DFT results

When hexagonal TaNS (space group P63mc, no. 186) is calculated with r²SCAN+rVV10, the density is 7.78 g/cm³ and the cohesive energy is 6.54 eV/atom.
When orthorhombic Rb2Mn3S4 (space group Ibam, no. 72) is calculated with DFT-PBE, the density is 3.54 g/cm³, the energy above competing phases is -90 meV/atom and the cohesive energy is 3.77 eV/atom. As measured, it has a density of 3.37 g/cm³ (orthorhombic, Cs2Mn3S4 type, single crystal, pycnometry).
When monoclinic germanium disulfide (space group C2/m, no. 12) is calculated with DFT-PBE, the density is 3.04 g/cm³, the energy above competing phases is 142 meV/atom and the cohesive energy is 3.48 eV/atom. In the lab, GeS2 (orthorhombic, Fdd2) shows a density of 2.94 g/cm³ (287 K). In the lab, GeS2 (phase not stated) shows a cohesive energy of 3.63 eV per atom (heats of formation).
When CuAuSn (space group I4/mmm) is calculated with DFT-r2SCAN, the density is 11.62 g/cm³, the energy above competing phases is 24 meV/atom, the cohesive energy is 3.59 eV/atom and the states at Fermi level is 0.29 per eV per atom.
We ran DFT-PBE on Rb2SiO3 (space group Cmcm) and found that its density is 3.57 g/cm³, its energy above competing phases is 30 meV/atom and its cohesive energy is 4.83 eV/atom.
We ran DFT-PBE on rhombohedral BaSr2V2O8 (space group R-3m, no. 166) and found that its density is 4.63 g/cm³, its energy above competing phases is 1 meV/atom and its cohesive energy is 6.02 eV/atom.
We ran DFT-PBE on tetragonal CsLiH2 (space group P4/nmm, no. 129) and found that its density is 3.11 g/cm³, its energy above competing phases is 52 meV/atom and its cohesive energy is 1.95 eV/atom.
When rock-salt TmAs (space group Fm-3m) is calculated with DFT-PBE, the density is 8.57 g/cm³, the energy above competing phases is -387 meV/atom and the states at Fermi level is 0.106 per eV per atom.
When Na4Ba3Pd3 (space group Cmmm) is calculated with r²SCAN+rVV10, the density is 3.87 g/cm³, the energy above competing phases is 71 meV/atom, the cohesive energy is 2.72 eV/atom and the states at Fermi level is 0.55 per eV per atom.
When tetragonal MnFe3Co (space group P4/mmm, no. 123) is calculated with DFT-r2SCAN, the density is 7.99 g/cm³, the cohesive energy is 4.44 eV/atom and the states at Fermi level is 0.47 per eV per atom.
We ran DFT-r2SCAN on tetragonal MnNi3Be2 (space group P4/mmm, no. 123) and found that its density is 7.10 g/cm³, its energy above competing phases is 7 meV/atom, its cohesive energy is 4.53 eV/atom and its states at Fermi level is 0.20 per eV per atom.
When X1-holmium monosilicate is calculated with DFT-HSE06, the density is 7.38 g/cm³ and the energy above competing phases is 23 meV/atom.
When cubic CsTlPbBr6 (space group F-43m, no. 216) is calculated with DFT-r2SCAN, the density is 5.31 g/cm³, the energy above competing phases is 86 meV/atom and the cohesive energy is 2.54 eV/atom.
We ran DFT-r2SCAN on SrB2O3F2 (space group P212121) and found that its density is 4.09 g/cm³, its energy above competing phases is 9 meV/atom and its cohesive energy is 6.25 eV/atom.
When orthorhombic FeTc2O4 (space group Imm2, no. 44) is calculated with DFT-r2SCAN, the density is 6.72 g/cm³, the energy above competing phases is 233 meV/atom and the cohesive energy is 5.35 eV/atom.
We ran DFT-r2SCAN on BHS (space group P3m1) and found that its density is 1.79 g/cm³ and its cohesive energy is 4.21 eV/atom.
We ran r²SCAN+U on Rb13Fe4O17 (space group P1) and found that its density is 3.83 g/cm³ and its energy above competing phases is 31 meV/atom.
We ran DFT-r2SCAN on triclinic PbOs2O6 (space group P-1, no. 2) and found that its density is 10.34 g/cm³ and its cohesive energy is 5.20 eV/atom.
When hexagonal Na2CdSn (space group P63/mmc, no. 194) is calculated with r²SCAN+rVV10, the density is 4.31 g/cm³, the energy above competing phases is -52 meV/atom, the cohesive energy is 2.03 eV/atom and the states at Fermi level is 0.07 per eV per atom.
We ran DFT-r2SCAN on orthorhombic sodium vanadyl phosphate (space group Cmme, no. 67) and found that its density is 2.99 g/cm³ and its cohesive energy is 5.44 eV/atom.
We ran r²SCAN+rVV10 on Au5S2Br (space group Cmme) and found that its density is 9.63 g/cm³, its energy above competing phases is 11 meV/atom and its cohesive energy is 3.40 eV/atom.
We ran DFT-r2SCAN on monoclinic CaBePN3 (space group Cc, no. 9) and found that its density is 3.35 g/cm³, its energy above competing phases is 35 meV/atom and its cohesive energy is 5.15 eV/atom.
When hexagonal InVCl3 (space group P63/mmc, no. 194) is calculated with r²SCAN+U+rVV10, the density is 3.71 g/cm³ and the energy above competing phases is 15 meV/atom.
When tetragonal Pu2MgRu (space group P4/mmm, no. 123) is calculated with DFT-PBE, the density is 11.03 g/cm³, the energy above competing phases is 67 meV/atom, the cohesive energy is 3.77 eV/atom and the states at Fermi level is 2.40 per eV per atom.